Calculated properties

Within DFT-r2SCAN, the (10-10) face of iron silicide (Fe2Si) (P-62m) (22.2 Å film) is found to have a surface energy of 2.26 J m-2.
The (110) face of lithium uranium oxide (Li4UO5) (I4/m) (4.7 Å film) was studied in DFT-PBEsol, where its surface energy equals 0.58 J m-2.
Within DFT-HSE06, the (010) face of Ir-Co compound IrCo5 (Cm) (6.4 Å film) (remark: doubtful: it includes the strain energy of another functional's geometry) is found to have a surface energy of 1.78 J m-2.
The (11-20) face of potassium scandium sulfide (KScS2) (R-3m) (7.6 Å film) was studied in DFT-HSE06, where its surface energy equals 0.55 J m-2.
The (100) face of Ca-Ag-In compound CaAg3In (I4mm) (6.2 Å film) was studied in PET-OMAD-S (machine-learned potential), where its surface energy equals 0.80 J m-2.
Within DFT (LDA), the (100) face of ordered Sr0.2Ca0.8S (C2/m) (17.5 Å film) (remark: doubtful: it includes the strain energy of another functional's geometry) is found to have a surface energy of 1.32 J m-2.
The (001) face of Mn-Au-Cu compound MnAu5Cu6 (Immm) (5.9 Å film) was studied in SevenNet-0 (machine-learned potential), where its surface energy equals 0.97 J m-2.
Within DFT-HSE06, the (010) face of palladium selenide (Pd2Se3) (Pbcn) (9.8 Å film) (remark: doubtful: it includes the strain energy of another functional's geometry) is found to have a surface energy of 0.50 J m-2.
Within DFT-HSE06, the (11-20) face of Ti-Ir-Sn compound Ti2Ir3Sn2 (R3m) (8.8 Å film) (remark: doubtful: it includes the strain energy of another functional's geometry) is found to have a surface energy of 1.43 J m-2.
Within DFT (LDA), the (10-10) face of calcium tantalum nitride (CaTaN2) (R-3m) (5.4 Å film) (remark: doubtful: it includes the strain energy of another functional's geometry) is found to have a surface energy of 2.39 J m-2.
Within DFT-r2SCAN, the (110) face of Ti-In compound Ti3In (Fm-3m) (6.9 Å film) (remark: doubtful: the cell's symmetry or starting geometry may have kept it from a lower structure) is found to have a surface energy of 1.63 J m-2.
Within EAM (force field), the (10-10) face of Pt-Ag compound PtAg5 (P-62m) (8.5 Å film) is found to have a surface energy of 1.13 J m-2.
The (11-20) surface of Sc4IrCu2In (R-3m) (9.3 Å film) was studied in DFT-HSE06 (remark: doubtful: it includes the strain energy of another functional's geometry), where its surface energy equals 1.30 J m-2.
The (110) face of Ge5Te6 (C2/m) (17.5 Å film) was studied in DFT (LDA) (remark: doubtful: it includes the strain energy of another functional's geometry), where its surface energy equals 0.41 J m-2.
The (110) face of La-Y-Ag compound La5YAg4 (P4/mmm) (5.3 Å film) was studied in PET-MAD-S 1.6 (machine-learned potential), where its surface energy equals 0.77 J m-2.
Within DFT-r2SCAN, the (101) surface of Y3PdCu2 (P4/mmm) (9.8 Å film) is found to have a surface energy of 1.42 J m-2.